Calculated properties

| Formula | Space group | System | Method | Remark | Result | measured |
|---|---|---|---|---|---|---|
| tetragonal Tl₂HgSiSe₄ | I-42m | at 0.5 GPa | r2SCAN | - | cell volume per atom 27.3 A^3/atom | - |
| monoclinic Cd₂PbO₄ | C2/m | - | r2SCAN | doubtful | mean clamped-ion dielectric constant 6.465; directionally averaged long-wavelength refractive index 2.543 | - |
| tetragonal Pb₄GeS₃Se₂ | I4mm | - | PBEsol | - | heat of formation -0.47 eV/atom | - |
| tetragonal CaNiRuGe₂ | I-4m2 | - | HSEsol | - | calculated electronic band gap 0.00 eV | - |
| rhombohedral Y₂Si | R-3m | - | PBEsol | - | calculated electronic band gap 0.00 eV | - |
| 2H-WS2 | P63/mmc | +1.12% shear strain between [11-20] and [0001] | DD-PBE0 | - | calculated electronic band gap 1.55 eV | unstrained WS2 (P63/mmc): band gap = 1.35 eV (indirect, bulk) |
| Ag2AuIn | P4/mmm | - | rev-vdW-DF2 | - | DOS near E_F (about ±0.2 eV) 0.298 states/eV per atom; Fermi velocity averaged over the Fermi surface 11.82 10⁵ m/s | - |
| full-Heusler TiFe₂Ge | - | - | HSE06 | - | lowest q = 0 optical phonon frequency ν_opt (minus sign if imaginary) 249.7 cm-1 | - |
| alpha-B | R-3m | at 7.5 GPa | HSE06 | - | calculated electronic band gap 1.97 eV | B (phase not stated) at ambient pressure: band gap = 1.55 eV (298 K) |
| tetragonal B₅N₄P | I-4 | - | PBEsol | - | directional harmonic mean hole mass ⟨1/m_h*⟩⁻¹ 0.574 m_e; VRH shear modulus G 292.1 GPa; E_VRH 666.0 GPa; elastic stiffness c11 660.5 GPa; elastic stiffness c12 109.9 GPa | - |
| AlB2-type manganese diboride | - | - | LDA | - | magnetic moment 0.00 μ_B/atom | saturation moment per atom = 0.19 μB (per Mn atom, corrected for Mn3B4 impurity) |
| trigonal TiNbGeC | P-3m1 | - | r2SCAN | - | cell volume per atom 13.9 A^3/atom | - |
| hexagonal Sc₃RhAl₃Sn₂ | P-62m | - | HSE06 | - | calculated electronic band gap 0.00 eV | - |
| hexagonal BaAu₂Cu₃ | P6/mmm | - | r2SCAN | - | mass per unit volume 10.45 g/cm3; average distance from each atom to its closest neighbor 2.741 Å; lattice parameter a 5.656 Å; c-axis lattice parameter 4.140 Å; average Au-site bond length (6 nearest neighbors) 2.636 Å | - |
| tetragonal LaHf₂Ga₂ | I4/mmm | - | PBEsol | - | cell volume per atom 22.4 A^3/atom | - |
| MoN2 | P63/mmc | at 15 GPa | mBEEF | - | cell volume per atom 9.0 A^3/atom | - |
| orthorhombic CoCuPt₈ | Cmmm | - | r2SCAN | - | magnetic moment 0.46 μ_B/atom | - |
| monoclinic CdZn₂SSe₂ | Cm | +3% strain applied along the [100] axis | DD-r2SCANH | - | calculated electronic band gap 2.40 eV | - |
| orthorhombic Ti₂RuMoN₂ | Imm2 | - | r2SCAN | - | mass per unit volume 7.663 g/cm3; average distance from each atom to its closest neighbor 2.075 Å; lattice parameter a 4.185 Å; b-axis length 4.234 Å; c-axis lattice parameter 7.847 Å; average Ru-site bond length (3 nearest neighbors) 2.133 Å | - |
| orthorhombic CsRbLi₄BiSb | Pmm2 | - | MS2 | - | cell volume per atom 31.5 A^3/atom | - |
| In2Ga2AsSb3 | Pmm2 | +2% biaxial strain in the (100) plane | SG4 | - | cell volume per atom 30.6 A^3/atom | - |
| TiNi2In | Fm-3m | - | PBEsol | - | elastic stiffness c44 74.22 GPa; Poisson's ratio (Voigt–Reuss–Hill average) 0.360; longitudinal wave velocity of the polycrystalline aggregate 5.262 km s⁻¹; v_t (polycrystal) 2.458 km s⁻¹; Debye temperature from elastic wave velocities 344.0 K | - |
| CaRu2Ga3 | P6/mmm | - | optB88-vdW | - | calculated electronic band gap 0.00 eV | - |
| tetragonal KMgSb | P4/nmm | keeping the KCdSb lattice | LDA | - | calculated electronic band gap 1.30 eV | - |